monoclinic Dy3SbO3 (C2/m, #12) by r2SCAN meta-GGA => mean Bader effective charge QB of Dy 2.01 e, mean Bader effective charge QB of Sb -1.71 e, mean Bader effective charge QB of O -1.44 e
Na2NpS3 (C2/m) by r2SCAN meta-GGA => mean Bader effective charge QB of Na 0.87 e, mean Bader effective charge QB of Np 2.06 e, mean Bader effective charge QB of S -1.26 e